Crystal & System & Method & Remark & Result \\
\hline
InN (P63mc) with Sn on 2.78% of the In sites (8.9×10²⁰ cm⁻³) & periodic array of neutral dopants, at the undoped r2SCAN lattice & r²SCAN & not checked against measurements & mean Δa/a_0 (free cell) 0.055 %; strain along the c axis if the cell were allowed to relax 0.138 %; in-plane lattice strain (⊥ c) on relaxing the cell 0.014 %; fractional lattice constant change divided by dopant number density 0.62 Å^3 \\
Sb-doped ZnTe (F-43m, 2.8×10²⁰ cm⁻³, 1.56% of Te sites substituted) & periodically repeated neutral impurities, r2SCAN+rVV10 lattice of the pure host & r²SCAN & not checked against measurements & mean Δa/a_0 (free cell) -0.017 %; fractional lattice constant change divided by dopant number density -0.60 Å^3; calculated band gap change due to dopant-induced lattice strain alone 0.003 eV \\
I-doped 2H-WS₂ (P63/mmc) with 2.08% of S sites substituted (7.7×10²⁰ cm⁻³) & neutral impurities arranged periodically in the bulk layered host, at the pure host's r2SCAN+rVV10 lattice constants & r2SCAN+rVV10 & not checked against measurements & mean Δa/a_0 (free cell) 0.411 %; strain along the c axis if the cell were allowed to relax 0.995 %; in-plane lattice strain (⊥ c) on relaxing the cell 0.119 %; fractional lattice constant change divided by dopant number density 5.36 Å^3; calculated band gap change due to dopant-induced lattice strain alone 0.050 eV \\
Ge-doped BAs (F-43m, 5.7×10²⁰ cm⁻³, 1.56% of As sites substituted) & periodically doped with neutral impurities, r2SCAN cell parameters from before doping & r²SCAN & not checked against measurements & mean Δa/a_0 (free cell) -0.001 %; fractional lattice constant change divided by dopant number density -0.02 Å^3; calculated band gap change due to dopant-induced lattice strain alone 0.000 eV \\
GaAlAs₂ (space group P-4m2) with 6.25% of the As atoms replaced by S (1.4×10²¹ cm⁻³) & neutral dopants arranged periodically in an ordered alloy, cell fixed to the undoped r2SCAN cell & r²SCAN & not checked against measurements; rough, as the carriers share unlike valleys & mean Δa/a_0 (free cell) -0.045 %; strain along the c axis if the cell were allowed to relax 0.018 %; in-plane lattice strain (⊥ c) on relaxing the cell -0.077 %; fractional lattice constant change divided by dopant number density -0.33 Å^3; calculated band gap change due to dopant-induced lattice strain alone 0.003 eV \\
In2O3 (Ia-3) with Se on 2.08% of the O sites (9.5×10²⁰ cm⁻³) & periodic array of neutral dopants, at the undoped r2SCAN lattice & r²SCAN & not checked against measurements & mean Δa/a_0 (free cell) 0.580 %; fractional lattice constant change divided by dopant number density 6.08 Å^3; calculated band gap change due to dopant-induced lattice strain alone -0.099 eV \\
Br:CdSe in the wurtzite (P6₃mc) phase at [Br] = 1.1×10²¹ cm⁻³ (6.25% of the Se sites) & periodically repeated neutral impurities, r2SCAN+rVV10 lattice of the pure host & r²SCAN & not checked against measurements & mean Δa/a_0 (free cell) 0.607 %; strain along the c axis if the cell were allowed to relax 0.755 %; in-plane lattice strain (⊥ c) on relaxing the cell 0.533 %; fractional lattice constant change divided by dopant number density 5.52 Å^3; calculated band gap change due to dopant-induced lattice strain alone -0.048 eV \\
wurtzite CdSe, space group P6₃mc (No. 186), doped with Cl at 1.39% of the Se sites (2.4×10^20 cm^-3) & periodically repeated neutral impurities, r2SCAN+rVV10 lattice of the pure host & r²SCAN & not checked against measurements & mean Δa/a_0 (free cell) 0.092 %; strain along the c axis if the cell were allowed to relax 0.130 %; in-plane lattice strain (⊥ c) on relaxing the cell 0.074 %; fractional lattice constant change divided by dopant number density 3.78 Å^3; calculated band gap change due to dopant-induced lattice strain alone -0.008 eV \\
GaP (F-43m) with Ge on 3.12% of the Ga sites (7.7×10²⁰ cm⁻³) & periodic array of neutral dopants, at the undoped r2SCAN lattice & r²SCAN & not checked against measurements & mean Δa/a_0 (free cell) 0.053 %; fractional lattice constant change divided by dopant number density 0.69 Å^3; calculated band gap change due to dopant-induced lattice strain alone 0.003 eV \\
SnO₂:Te (P42/mnm, 4.17% of the Sn sublattice, [Te] = 1.1×10²¹ cm⁻³) & periodically doped with neutral impurities, r2SCAN cell parameters from before doping & r²SCAN & not checked against measurements & mean Δa/a_0 (free cell) 0.260 %; strain along the c axis if the cell were allowed to relax 0.353 %; in-plane lattice strain (⊥ c) on relaxing the cell 0.214 %; fractional lattice constant change divided by dopant number density 2.26 Å^3; calculated band gap change due to dopant-induced lattice strain alone -0.094 eV \\
4H-SiC (P63mc) with Be on 1.56% of the C sites (7.6×10²⁰ cm⁻³) & periodic array of neutral dopants, site beside 4 Si (quasi-cubic), at the undoped r2SCAN lattice, site symmetry 3m & r²SCAN & not checked against measurements; another form is close in energy, and other methods may prefer it & mean Δa/a_0 (free cell) 0.237 %; strain along the c axis if the cell were allowed to relax 0.404 %; in-plane lattice strain (⊥ c) on relaxing the cell 0.154 %; fractional lattice constant change divided by dopant number density 3.14 Å^3; calculated band gap change due to dopant-induced lattice strain alone -0.012 eV \\
2H-WSe2 (P63/mmc) with Ge on 2.08% of the Se sites (6.7×10²⁰ cm⁻³) & bulk layered crystal, periodic array of neutral dopants, at the undoped r2SCAN+rVV10 lattice & r2SCAN+rVV10 & not checked against measurements & mean Δa/a_0 (free cell) -0.012 %; strain along the c axis if the cell were allowed to relax -0.632 %; in-plane lattice strain (⊥ c) on relaxing the cell 0.297 %; fractional lattice constant change divided by dopant number density -0.18 Å^3; calculated band gap change due to dopant-induced lattice strain alone -0.033 eV \\
GaAlAs₂ (space group P-4m2) with 12.5% of the Ga atoms replaced by Be (1.4×10²¹ cm⁻³) & neutral dopants arranged periodically in an ordered alloy, cell fixed to the undoped r2SCAN cell & r²SCAN & not checked against measurements & mean Δa/a_0 (free cell) -0.525 %; strain along the c axis if the cell were allowed to relax -0.468 %; in-plane lattice strain (⊥ c) on relaxing the cell -0.554 %; fractional lattice constant change divided by dopant number density -3.84 Å^3; calculated band gap change due to dopant-induced lattice strain alone 0.049 eV \\
S-doped 2H-WSe₂ (P63/mmc) with 2.08% of Se sites substituted (6.7×10²⁰ cm⁻³) & neutral impurities arranged periodically in the bulk layered host, at the pure host's r2SCAN+rVV10 lattice constants & r2SCAN+rVV10 & not checked against measurements & mean Δa/a_0 (free cell) -0.077 %; strain along the c axis if the cell were allowed to relax -0.055 %; in-plane lattice strain (⊥ c) on relaxing the cell -0.089 %; fractional lattice constant change divided by dopant number density -1.15 Å^3; calculated band gap change due to dopant-induced lattice strain alone -0.002 eV \\
hexagonal SiC (4H, P6₃mc) containing 3.8×10²⁰ Al atoms/cm³ in place of 0.781% of the C atoms & periodic array of neutral dopants, site beside 4 Si (quasi-cubic), at the undoped r2SCAN lattice, site symmetry 3m & r²SCAN & not checked against measurements; another form is close in energy, and other methods may prefer it & mean Δa/a_0 (free cell) 0.234 %; strain along the c axis if the cell were allowed to relax 0.298 %; in-plane lattice strain (⊥ c) on relaxing the cell 0.202 %; fractional lattice constant change divided by dopant number density 6.19 Å^3; calculated band gap change due to dopant-induced lattice strain alone -0.004 eV \\
Tc-doped 2H-MoSe₂ (P63/mmc) with 4.17% of Mo sites substituted (6.7×10²⁰ cm⁻³) & bulk layered crystal, periodic array of neutral dopants, at the undoped r2SCAN+rVV10 lattice, site symmetry mm2 & r2SCAN+rVV10 & not checked against measurements; another form is close in energy, and other methods may prefer it & mean Δa/a_0 (free cell) -0.003 %; strain along the c axis if the cell were allowed to relax -0.065 %; in-plane lattice strain (⊥ c) on relaxing the cell 0.028 %; fractional lattice constant change divided by dopant number density -0.05 Å^3; calculated band gap change due to dopant-induced lattice strain alone -0.004 eV \\
R3m InGaZnO₄ with 11.1% of the In atoms replaced by Pb (1.4×10²¹ cm⁻³) & regular array of neutral impurities, Ga and Zn on separate planes, crystal clamped at its undoped r2SCAN lattice & r²SCAN & not checked against measurements & mean Δa/a_0 (free cell) 0.334 %; strain along the c axis if the cell were allowed to relax 0.131 %; in-plane lattice strain (⊥ c) on relaxing the cell 0.435 %; fractional lattice constant change divided by dopant number density 2.45 Å^3; calculated band gap change due to dopant-induced lattice strain alone -0.034 eV \\